Simulation summary

## Ti2CoCu3Al2 [Pm], Ga substituting for Al (5-fold site), 1 in 8
r2SCAN results
unit cell dimension a: 5.638 Å
unit-cell edge length b: 3.281 Å
unit-cell edge length c: 5.782 Å
volume change per atom: -0.058 %